* melt-quenched amorphous InGaZnO$_{4}$ (quench rate 270 K/ps), Ga atom (bonded to 4 O; 3.04 Å from the defect) at an O vacancy holding one H (charge -1; as H on metal; the missing O was bonded to 2 In and 1 Ga; nearest metals In at 1.8 Å, Ga at 2.1 Å, In at 2.4 Å, In at 3.5 Å and Ga at 3.5 Å): r²SCAN (remark: not checked against measurements; a learned potential made the glass; it may ionize in a larger cell; metals trap two of the electrons, and in HSE06 such forms are almost never as stable as charge +1; without the cell's charged background, about 0.2 eV higher per unit of positive charge; with the core hole its sign may differ) initial-state Ga 1s core-level shift (CLS) from the mean Ga binding energy in the defect-free film -0.07 eV, initial-state Ga 1s core-level binding energy shift relative to the same atom in the defect-free structure -0.09 eV